Computed values

With r2SCAN+rVV10, we obtain for wurtzite Al0.75Sc0.25N with Ca on 12.5% of the cation sites and compensating vacancies on 4.17% of the N sites (stress-free, one quasi-random Al30Sc12Ca6N46 cell) (remark: not checked against measurements) an a-axis lattice constant of 3.324 Å and a cell parameter c of 4.943 Å.
With scalar-relativistic r2SCAN, we obtain for an isolated Ge⁰–Lu⁰ atom pair (lowest state found, head-on (180° c.m. scattering), c.m. energies) (remark: not checked against measurements) a minimum approach distance at an energy of 1 eV of 1.947 Å, a minimum approach distance at an energy of 3 eV of 1.829 Å, a minimum approach distance at an energy of 10 eV of 1.623 Å, a minimum approach distance at an energy of 30 eV of 1.388 Å, a minimum approach distance at an energy of 100 eV of 1.120 Å and a minimum approach distance at an energy of 300 eV of 0.883 Å.